Simulation summary

monoclinic AgSe2 (space group C2/m, no. 12) by r2SCAN+rVV10 => Im ε_inter at ħω = 3 eV 3.3, Im ε_inter at ħω = 5 eV 6.6
hexagonal Ag5Se (space group P-62m, no. 189) by DFT-r2SCAN => Bader partial charge averaged over Ag sites 0.10 e, Bader partial charge averaged over Se sites -0.49 e
orthorhombic CaCo2B6 (space group Immm, no. 71) by DFT-r2SCAN => Im ε_inter at ħω = 0.5 eV 19, Im ε_inter at ħω = 0.75 eV 19, Im ε_inter at ħω = 1 eV 38, Im ε_inter at ħω = 1.25 eV 34, Im ε_inter at ħω = 1.5 eV 30, Im ε_inter at ħω = 2 eV 15
rhombohedral Sr3Pb(CO3)4 (space group R32, no. 155) by DFT-r2SCAN => m* of holes parallel to the (001) plane 4.2 mₑ, c-axis hole effective mass 4.8 mₑ